Calculated properties

hybrid DFT (HSE06) run on Si finished: computed band gap = 1.2 eV; vs experiment: band gap = 1.11 eV (diamond, 298 K)
DFT-PBE run on InAl2P2As (100) in Imm2, #44, 6.0 Å film finished: computed band gap = 0.5 eV